Calculated properties

Formula & Space group & Case & experiment & Method & Result \\
\hline
Sc$_5$In$_3$N$_8$ & P4mm & - & - & MACE-MPA-0+D3(BJ) (machine-learned potential) & ΔE$_f$ -1.25 eV atom⁻¹ \\
Rb$_2$PdH$_4$(100) & P4$_2$/mnm & film thickness 5.8 Å & - & r2SCAN+D3(BJ) & surface energy γ 0.27 J/m^2 \\
Cs2TlAs & Amm2 & (010) surface, 5.6 Å film & - & HSE12 & electron affinity 0.81 eV \\
OsRuFe2P4 & Pm & - & - & HSE06 & calculated electronic band gap 0.00 eV \\
HfTiSi$_4$ & F222 & neutral vacancy on the Hf sublattice (V$_{Hf}$), pure-element reservoirs, 36-atom supercell & - & r2SCAN & defect formation enthalpy ΔH$_f$ 3.96 eV \\
ZrNbSn$_2$S$_8$ & Pm & Ga substitutional on Sn (Ga$_{Sn}$) (site 2 of 2), 1 out of 8 & - & rev-vdW-DF2 & D(E) averaged from about 0.4 eV below to about 0.4 eV above E$_F$ 0.200 states/eV per atom \\
GeS2 & P42/nmc & - & GeS2 (amorphous): bulk modulus 13.5 GPa & rev-vdW-DF2 & bulk elastic modulus 33 GPa \\
FrZnAs & P6$_3$/mmc & Cd substitutional on Zn (Cd$_{Zn}$), 1 out of 8 & - & HSE06 & calculated largest energy gap near the Fermi level 0.558 eV; calculated E$_{LUMO}$ − E$_{HOMO}$ 0.558 eV \\